First-principles data

AlB<sub>2</sub> (P6/mmm), structure optimized with r2SCAN; LAK + Boltzmann transport with a constant mean free path (remark: the same calculation in r2SCAN missed its lab check); weak-field ordinary Hall coefficient at 295 K with the magnetic field along the a axis: -1.91 ×10⁻¹⁰ m³/C; low-field ordinary R<sub>H</sub> (295 K, H ∥ c): 0.011 ×10⁻¹⁰ m³/C; 295 K ordinary Hall coeff. (low field, avg. over directions, − for electrons, + for holes): -1.27 ×10⁻¹⁰ m³/C
Lu<sub>2</sub>Zn<sub>17</sub> (R-3m), structure optimized with r2SCAN; r2SCAN + Boltzmann transport with a constant mean free path (remark: this method missed its lab check; the mean Hall coefficient's sign depends on the scattering that is assumed; the bands' parts of the mean Hall coefficient nearly cancel, so unequal scattering could change even its sign); weak-field ordinary Hall coefficient at 295 K with the magnetic field along the a axis: 1.09 ×10⁻¹⁰ m³/C; low-field ordinary R<sub>H</sub> (295 K, H ∥ c): 3.16 ×10⁻¹⁰ m³/C; 295 K ordinary Hall coeff. (low field, avg. over directions, − for electrons, + for holes): 1.78 ×10⁻¹⁰ m³/C
Ga<sub>3</sub>Re (P4<sub>2</sub>/mnm), structure optimized with r2SCAN; LAK + Boltzmann transport with a constant relaxation time (remark: the same calculation in r2SCAN missed its lab check on Hall coefficients for a constant mean free path); weak-field ordinary Hall coefficient at 295 K with the magnetic field along the a axis: 2.27 ×10⁻¹⁰ m³/C; low-field ordinary R<sub>H</sub> (295 K, H ∥ c): -25.3 ×10⁻¹⁰ m³/C; 295 K ordinary Hall coeff. (low field, avg. over directions, − for electrons, + for holes): -6.91 ×10⁻¹⁰ m³/C
LuAgSn (P-62m), r2SCAN structure; r2SCAN + Boltzmann transport with a constant mean free path (remark: this method missed its lab check; the bands' parts of the mean Hall coefficient nearly cancel, so unequal scattering could change even its sign; so anisotropic that a polycrystal's value can lie far from the mean); weak-field ordinary Hall coefficient at 295 K with the magnetic field along the a axis: -25.3 ×10⁻¹⁰ m³/C; low-field ordinary R<sub>H</sub> (295 K, H ∥ c): 51.7 ×10⁻¹⁰ m³/C; 295 K ordinary Hall coeff. (low field, avg. over directions, − for electrons, + for holes): 0.341 ×10⁻¹⁰ m³/C